Calculated properties

When LaCuBeSi2S7 (P31) is calculated with r2SCAN, the epitaxial strain on GaAs(111) (best simple symmetry-preserving lattice match) is 2.0 %.